1. CdMg2O3 (No. 164): HSE06 calculated bandgap energy 3.60 eV
2. ZnCd2C3N6 (C2/m), +2% biaxial strain in the (010) plane, other dimensions held: HSE06 calculated bandgap energy 3.38 eV